DFT results

ωB97M-V/C-PCM//B3LYP-D4 run on the aqueous cleavage of the Si-Ge bond of Si(GeH3)3-GeH3 (a cluster model of SiGe) by water, 3 further explicit waters, in pure water, direct path with no adduct (remark: this method missed its lab check; the change with temperature is unreliable; rough, as its top isn't a saddle; ωB97M-V's barriers for Ge and SiGe are far above those from measured etch rates) finished: per-bond log10 TST rate (rate in s⁻¹) in water alone at T = 80 °C = -12.7, per-bond log10 TST rate (rate in s⁻¹) in water alone at T = 160 °C = -9.3